formula & space group & method & remark & enthalpy of formation [eV per atom] \\
\hline
tetragonal Ir$_2$SrSi$_2$ & P4/nmm, no. 129 & DFT (r2SCAN) & - & -0.9 \\
triclinic AlInSe$_2$ & P-1, no. 2 & DFT (LDA) & doubtful: it includes the strain energy of another functional's geometry & -0.6 \\
orthorhombic Ni$_6$Nb$_5$Ti & Immm, no. 71 & DFT (r2SCAN) & - & -0.2 \\
MgPd7Sb2As2 & C2/m & DFT (r2SCAN) & - & -0.4 \\
monoclinic Ni$_2$PdPtSi$_2$Ge$_2$ & Pm, no. 6 & DFT-PBEsol & - & -0.5 \\
orthorhombic CoMgAs & Pnma, no. 62 & r2SCAN+rVV10 & doubtful: it includes the strain energy of another functional's geometry & -0.4 \\
TiVAs & P4/nmm & hybrid DFT (HSE06) & doubtful: it includes the strain energy of another functional's geometry & -0.9 \\
YAsS4 & P-1 & PET-OMAD-S+D3(BJ) (machine-learned potential) & - & -1.0 \\
orthorhombic AlTi$_3$Rh$_6$Ir$_6$ & Fmm2, no. 42 & PET-OMAD-S (machine-learned potential) & - & -0.6 \\
hexagonal ZnLaSi & P-6m2, no. 187 & DFT (r2SCAN) & - & -0.7 \\
Zr2TiPd2Ni2As4 & Pm & DFT-PBEsol & - & -0.8 \\
monoclinic Rh$_2$Nb$_2$AsP & P2$_1$/m, no. 11 & DFT (r2SCAN) & - & -0.8 \\
monoclinic PtZr$_2$Ge$_2$ & C2/m, no. 12 & DFT (LDA) & doubtful: it includes the strain energy of another functional's geometry & -0.9 \\
tetragonal LaBa$_4$O$_5$ & I4, no. 79 & DFT-PBEsol & - & -2.7 \\
CdHgZnSe3 & Cm & r2SCAN+SOC & doubtful: it includes the strain energy of another functional's geometry & -0.6 \\
triclinic Ge$_2$SbAsF$_{10}$ & P1, no. 1 & DFT (LDA) & doubtful: it includes the strain energy of another functional's geometry & -2.3 \\